Simulation summary

- Ta₃K₂Cl₉ [#12]: r2SCAN+rVV10 nearest neighbours (Ta–Cl) 2.46 Å, nearest neighbours (K–Cl) 2.99 Å